Computed values

We ran DFT-r2SCAN on a Ga atom (bonded to 4 O; 4.00 Å from the defect) at an O vacancy holding one H (charge +1; as H on metal; the missing O was bonded to 1 Ga and 2 Zn; nearest metals Ga at 1.7 Å, Zn at 2.0 Å, Ga at 3.0 Å, Zn at 3.1 Å and Ga at 3.7 Å) in reduced-density amorphous InGaZnO4 (ρ = 5.53 g cm⁻³) (remark: such values missed their lab check; a learned potential made the glass) and found that its C_Q (e²qQ/h) of ⁷¹Ga is 31.8 MHz and its quadrupole asymmetry parameter η is 0.60.

We ran DFT-r2SCAN on a Ga atom (bonded to 5 O; 3.32 Å from the defect) at an O vacancy (charge 0; the missing O was bonded to 3 In and 1 Ga; nearest metals Ga at 1.8 Å, In at 1.8 Å, In at 2.2 Å, In at 2.5 Å and Ga at 3.3 Å) in amorphous In-Ga-O with In:Ga = 1:1 (remark: such values missed their lab check; a learned potential made the glass) and found that its C_Q (e²qQ/h) of ⁷¹Ga is -19.2 MHz and its quadrupole asymmetry parameter η is 0.31.

When a Ga atom (neighbours O at 1.81, 1.87 and 1.87 Å; H at 1.60 Å; nearest metal Zn at 3.04 Å; 1.6 Å from the defect) at an O vacancy holding two H (charge +2; as one H on metal and a hydroxyl; the missing O was bonded to 2 In, 1 Ga and 1 Zn; nearest metals Ga at 1.8 Å, In at 2.2 Å, Zn at 2.5 Å, In at 2.5 Å and In at 3.6 Å) in In-Ga-Zn oxide (amorphous, 2:3:1 metal atomic ratio) is calculated with HSE06 on r2SCAN geometries (remark: such values missed their lab check; a learned potential made the glass), the C_Q (e²qQ/h) of ⁷¹Ga is 14.9 MHz and the quadrupole asymmetry parameter η is 0.78.

We ran LAK on r2SCAN geometries on a Ga atom (bonded to 4 O; 2.77 Å from the defect) at interstitial H (charge +1; as a hydroxyl; nearest metals Ga at 2.5 Å, Zn at 2.6 Å, Zn at 2.6 Å, Zn at 2.7 Å and Zn at 2.7 Å) in In-Ga-Zn oxide (amorphous, 1:3:2 metal atomic ratio) (remark: such values missed their lab check; a learned potential made the glass) and found that its C_Q (e²qQ/h) of ⁷¹Ga is 10.9 MHz.